Within r²SCAN+rVV10, H2O adsorbed on a full inhibitor layer of trimethoxy(phenyl)silane (bound by SiPh(OMe)3 + H* → SiC8H11O2* + CH4O; 2.5 per nm²) on amorphous HfO2 with 6.7 OH per nm² (1.19 nm² cell) (remark: this method missed its lab check on layers' densities and losses; one patch of a glass that a learned potential made) is found to have a molecular ΔE_ads (negative for binding) of -0.80 eV. The reaction TiI4 → TiI3* + I* at a full inhibitor layer of butanethiol (bound by BuSH → C4H9S* + ½ H2; 5.6 per nm²), less one molecule per cell, on pristine TiN(100) (1.78 nm² cell, gas at 10 Pa) was studied in transition-state theory on optB88-vdW//r²SCAN+rVV10 (remark: not checked against measurements; the inhibitors move aside, over an unknown barrier; the product can fall back, so it assumes a further step that takes 1 s; the reference layer relaxed to a lower form; with estimated vibrations), where its log10(r_net / s⁻¹) per site at 250 °C, competing reactions neglected equals -16.5, its log10(r_net / s⁻¹) per site at 400 °C, competing reactions neglected equals -15.9 and its log10(r_net / s⁻¹) per site at 550 °C, competing reactions neglected equals -15.4. The reaction MoO2Cl2 → MoO2Cl* + Cl* at a full inhibitor layer of aniline (bound by aniline → C6H6N* + H*; 3.6 per nm²), less one molecule per cell, on clean CoSi2(111) terminated by a Si-Co-Si trilayer (1.10 nm² cell) was studied in optB88-vdW//r²SCAN+rVV10 (remark: not checked against measurements), where its reaction energy from the separated reactants to the adsorbed products equals -2.92 eV. Within transition-state theory on rev-vdW-DF2//r²SCAN+rVV10, the reaction Mo(CO)6 → Mo(CO)5* + CO* at a full inhibitor layer of HCOOH (bound by HCOOH → CHO2* + ½ H2; 7.2 per nm²), less one molecule per cell, on pristine Mo(110) (1.54 nm² cell, gas at 10 Pa) (remark: not checked against measurements; from a constrained structure, not a true saddle; the inhibitors move aside, over an unknown barrier; the top may be a constrained point on the way into the layer; with estimated vibrations) is found to have a log10(r_net / s⁻¹) per site at 150 °C, competing reactions neglected of -17.7, a log10(r_net / s⁻¹) per site at 250 °C, competing reactions neglected of -15.0 and a log10(r_net / s⁻¹) per site at 350 °C, competing reactions neglected of -13.2. Within transition-state theory on optB88-vdW//r²SCAN+rVV10, the reaction Ru(acac)(CO)2* + H2 → RuH(CO)2* + Hacac on β-Si3N4(0001) with 6.0 OH and 6.0 NH per nm², carrying the product of O-H* + Ru(acac)2(CO)2 → O-Ru(acac)(CO)2* + Hacac (1.50 nm² cell, gas at 10 Pa) (remark: not checked against measurements; the precursor's own reaction is doubtful; the slab has a lower form) is found to have a log10(r_net / s⁻¹) per site at 150 °C, competing reactions neglected of -4.1, a log10(r_net / s⁻¹) per site at 250 °C, competing reactions neglected of -2.7, a log10(r_net / s⁻¹) per site at 350 °C, competing reactions neglected of -1.9 and a log10(r_net / s⁻¹) per site at 450 °C, competing reactions neglected of -1.3. The reaction Hf(NMe2)4 → C8H23HfN4* + H* (by C-H scission; Hf(NMe2)4 = tetrakis(dimethylamido)hafnium) on pristine Ru(10-10) (0.92 nm² cell, gas at 10 Pa) was studied in transition-state theory on optB88-vdW//r²SCAN+rVV10 (remark: r2SCAN+rVV10 missed its lab check on sticking probabilities; crowded by its periodic images; its electronic state is in doubt; r2SCAN+rVV10's magnetism here may be an artefact), where its Arrhenius activation energy at 250 °C, relative to the adsorbed state equals 0.24 eV, its log10[k(250 °C)/s⁻¹] for the adsorbed precursor state reacting equals 10.6, its log10 of the back-reaction rate constant in s⁻¹ at 250 °C equals 5.8 and its base-10 logarithm of the reactive sticking coefficient, 250 °C equals 0.0. Within transition-state theory on rev-vdW-DF2//r²SCAN+rVV10, the reaction MoO2Cl2 → MoO2Cl* + Cl* at a full inhibitor layer of aniline (bound by aniline + OH* → C6H6N* + H2O; 4.9 per nm²), less one molecule per cell, on hydroxylated wurtzite ZnO(0001), with 5.6 bridging OH per nm² (1.44 nm² cell, gas at 10 Pa) (remark: not checked against measurements; from a constrained structure, not a true saddle; the polar slab has an unscreened field; the top may be a constrained point on the way into the layer; the top of the way in, as none of the reaction's own was located; with estimated vibrations) is found to have a log10[k(400 °C)/s⁻¹] for the adsorbed precursor state reacting of 9.2. Within transition-state theory on rev-vdW-DF2//r²SCAN+rVV10, the reaction [C4H9S]* + Hf(NMe2)4 → NMe2* + [C4H9S]Hf(NMe2)3* (Hf(NMe2)4 = tetrakis(dimethylamido)hafnium) at a full inhibitor layer of butanethiol (bound by BuSH → C4H9S* + ½ H2; 5.9 per nm²) on pristine Cu(100) (1.01 nm² cell, gas at 10 Pa) (remark: not checked against measurements; a higher saddle may lie on the way; a product has no bond to the surface, and might desorb; a surface atom is drawn up, over an unknown barrier; an inhibitor lifts off the surface, over an unknown barrier; from a constrained structure, not a true saddle; includes a rearrangement of the surface; the top may be a constrained point on the way into the layer; with estimated vibrations) is found to have a log10 of the back-reaction rate constant in s⁻¹ at 250 °C of 7.6.